formula; symmetry; system; theory; remark; result
Ti4ZnInO2; P-6m2; (10-10) in-plane biaxial strain of +2.4%; WC; -; density of states within about 0.2 eV of the Fermi level 0.733 states/eV per atom
Sc4AuAg3; P4/mmm; -; DFT-HSE06; -; density of states within about 0.2 eV of the Fermi level 0.564 states/eV per atom
A15 V3Au; -; under biaxial strain of +1.6% in the (110) plane, other dimensions fixed; DFT-r2SCAN; -; "density of states within about 0.2 eV of the Fermi level 1.649 states/eV per atom; energy relative to the unstrained cell 10.04 meV/atom; mean in-plane stress, positive in tension 6.855 GPa"
Pt3Sn; P6_3/mmc; in the unit cell of Ni3Sn; revTPSS; doubtful; density of states within about 0.2 eV of the Fermi level 0.394 states/eV per atom
ZrRuAl; Cmcm; -; HISS; -; density of states within about 0.2 eV of the Fermi level 0.379 states/eV per atom
MnIn; P6/mmm; -1% uniaxial strain along [11-20]; DFT-HSE06; -; "density of states within about 0.2 eV of the Fermi level 0.443 states/eV per atom; spin polarisation near the Fermi level -26.08 %; largest spin moment on one atom 4.244 μB; energy relative to the unstrained cell 0.576 meV/atom; uniaxial stress, positive in tension -0.882 GPa"
K2BiO3F; I4mm; -; DFT-PBEsol; -; "density of states within about 0.2 eV of the Fermi level 0.088 states/eV per atom; shear modulus (Hill average) 27.84 GPa; Young's modulus (Hill average) 71.84 GPa; elastic constant C11 123.8 GPa; elastic constant C12 36.66 GPa; elastic constant C13 30.23 GPa"
LaCoSi; I41md; -; DFT-HSE06; -; density of states within about 0.2 eV of the Fermi level 0.405 states/eV per atom
MnPt8; I4/mmm; applied [100]–[001] shear of +6.75%; v2-sregTM; -; "density of states within about 0.2 eV of the Fermi level 1.104 states/eV per atom; spin polarisation near the Fermi level 20.72 %; largest spin moment on one atom 3.767 μB"
ScAg5; P4/mmm; -; WC; -; density of states within about 0.2 eV of the Fermi level 0.425 states/eV per atom
NiCo2Sn2; P-6m2; -; DFT-PBEsol; not the ground state; "density of states within about 0.2 eV of the Fermi level 0.781 states/eV per atom; spin polarisation near the Fermi level -40.90 %; shear modulus (Hill average) 65.02 GPa; Young's modulus (Hill average) 170.6 GPa; elastic constant C11 235.0 GPa; elastic constant C12 133.4 GPa"
L10 NiPd; P4/mmm; -; r²SCAN+rVV10; -; "density of states within about 0.2 eV of the Fermi level 1.267 states/eV per atom; mean Fermi velocity 3.190 10⁵ m/s; spin polarisation near the Fermi level -78.66 %; largest spin moment on one atom 0.914 μB"
IrPd; R-3m; -; vdW-DF2; -; "density of states within about 0.2 eV of the Fermi level 1.610 states/eV per atom; mean Fermi velocity 3.824 10⁵ m/s; Drude plasma energy (mean over directions) 7.125 eV; Drude plasma energy (in the basal plane) 7.175 eV; Drude plasma energy (along c) 7.026 eV; resistivity times mean free path, ρλ (mean over directions) 4.953 10⁻¹⁶ Ω m²"
NbWSSe3; P3m1; -; DFT (LDA); -; density of states within about 0.2 eV of the Fermi level 0.464 states/eV per atom
Hf2TaWC4; I4/mmm; -; DFT-HSE06; -; density of states within about 0.2 eV of the Fermi level 0.234 states/eV per atom
Mn3FeRh2; P4/mmm; -; r²SCAN+SOC; -; "density of states within about 0.2 eV of the Fermi level 1.016 states/eV per atom; largest spin moment on one atom 3.748 μB; largest orbital moment on one atom, in size 0.047 μB"
Ca2CoO3; Immm; -; DFT-PBEsol; -; "density of states within about 0.2 eV of the Fermi level 0.492 states/eV per atom; spin polarisation near the Fermi level -78.25 %; shear modulus (Hill average) 78.48 GPa; Young's modulus (Hill average) 196.2 GPa; largest spin moment on one atom 0.939 μB; Poisson's ratio (Hill average) 0.250"
Mg2Pd3Sb; P-3m1; -; LDA (VWN); -; density of states within about 0.2 eV of the Fermi level 0.373 states/eV per atom
SnSbTe3; P2_1/m; in the unit cell of GeSbTe3; r²SCAN+rVV10; doubtful; density of states within about 0.2 eV of the Fermi level 0.404 states/eV per atom
Sr3CoO6; C2/m; -; r²SCAN+rVV10; -; "density of states within about 0.2 eV of the Fermi level 0.510 states/eV per atom; spin polarisation near the Fermi level -99.99 %; largest spin moment on one atom 1.763 μB"
CdAg5; P4/mmm; -; mBEEF; -; density of states within about 0.2 eV of the Fermi level 0.268 states/eV per atom
CoPdSi2; Pmc2_1; -; optB86b-vdW; -; density of states within about 0.2 eV of the Fermi level 0.288 states/eV per atom
LaPdZn2Al; Imm2; -; DFT-HSE06; -; "density of states within about 0.2 eV of the Fermi level 0.598 states/eV per atom; shear modulus (Hill average) 24.99 GPa; Young's modulus (Hill average) 67.80 GPa; Poisson's ratio (Hill average) 0.357; longitudinal speed of sound in a polycrystal 4.106 km/s; transverse speed of sound in a polycrystal 1.938 km/s"
VW; P4/nmm; -; DFT-PBEsol; -; "density of states within about 0.2 eV of the Fermi level 0.827 states/eV per atom; mean Fermi velocity 5.249 10⁵ m/s; Drude plasma energy (mean over directions) 7.327 eV; Drude plasma energy (in the basal plane) 7.328 eV; Drude plasma energy (along c) 7.324 eV; resistivity times mean free path, ρλ (mean over directions) 6.193 10⁻¹⁶ Ω m²"
In2SiS; R-3m; -; r²SCAN-L; -; "density of states within about 0.2 eV of the Fermi level 0.417 states/eV per atom; mean Fermi velocity 7.475 10⁵ m/s"
NbNi2Mg; P4/mmm; -; OFR2; -; "density of states within about 0.2 eV of the Fermi level 0.687 states/eV per atom; mean Fermi velocity 3.363 10⁵ m/s"
NbNi6Cd; P4/mmm; -; DFT-HSE06; -; "density of states within about 0.2 eV of the Fermi level 0.431 states/eV per atom; shear modulus (Hill average) 80.96 GPa; Young's modulus (Hill average) 212.0 GPa; elastic constant C11 257.8 GPa; elastic constant C12 158.5 GPa; elastic constant C13 144.7 GPa"
TiNi3Al2; P4/mmm; -; DFT-PBEsol; -; density of states within about 0.2 eV of the Fermi level 0.822 states/eV per atom
Rh4CuAl5; P4/mmm; -; DFT-r2SCAN; -; density of states within about 0.2 eV of the Fermi level 0.226 states/eV per atom
Ta5Hg; P4/mmm; in the unit cell of Zr5Hg; DFT-PBEsol; -; density of states within about 0.2 eV of the Fermi level 1.135 states/eV per atom
ordered ScNiGe0.5Si0.5; P-6m2; -; mBEEF; doubtful; density of states within about 0.2 eV of the Fermi level 0.426 states/eV per atom
H-phase Ti2AlN; -; under uniaxial strain of +2% in the [1-100] direction; WC; -; density of states within about 0.2 eV of the Fermi level 0.476 states/eV per atom